Calculated properties

r2SCAN+rVV10 predicts that Fm-3m LuS(100) on Fm-3m BaSe(100) has a d_min (film–substrate) of 3.10 Å and an interface dipole (ID) of 0.275 eV.